1. AlBP2 (space group R3m), at 4 GPa: PET-OMat-S+D3(BJ) (machine-learned potential) atomic volume 15.1 Å^3/atom
2. ordered Sn₀.₅Ge₀.₄Si₀.₁ (space group R3m): LDA atomic volume 27.1 Å^3/atom
3. ordered ZrIn₀.₅Al₀.₅ (space group P4/mmm): PBEsol atomic volume 20.0 Å^3/atom
4. La4S2TeSeH4 (space group C2/m): r2SCAN atomic volume 19.8 Å^3/atom
5. Rb₃Cr₃Te₅S (space group Cm): PET-OMat-S (machine-learned potential) atomic volume 29.8 Å^3/atom
6. Be2Zn3Se4Te (space group R3m): PET-MAD-S 1.6 (machine-learned potential) atomic volume 21.6 Å^3/atom
7. ScSbCr₂O₆ (space group R3): PBEsol (remark: not the ground state) atomic volume 10.9 Å^3/atom
8. Hf₂GeN₄ (space group I-42d), +2.4% uniaxial deformation along [001]: HSE06 atomic volume 12.9 Å^3/atom